Simulation summary

Q: What does r2SCAN+rVV10 give for a sheet of BiSb₃O₄Br₄?
A: The theoretical widest gap near the Fermi level is 2.012 eV and the theoretical gap between filled and empty levels is 2.012 eV.

Task: estimate the PBE+D4 result for the (001) face of rock-salt KF (16.0 Å film).
Answer: theoretical band gap 5.36 eV
When bulk KF (rocksalt, Fm-3m) is measured, the band gap is 10.7 eV.

Q: What does DFT-PBE give for neutral Sn(Al) in orthorhombic CuAlSnO₄ (space group Imma) (28-atom cell, from the pure elements)?
A: The formation energy is 3.98 eV.

Task: estimate the PET-OMAD-S (machine-learned potential) result for the (001) face of B1 ZrC (4.7 Å film).
Answer: surface energy 1.76 J/m²
Experiment gives ZrC (Fm-3m) a mean surface energy of 0.9 J/m².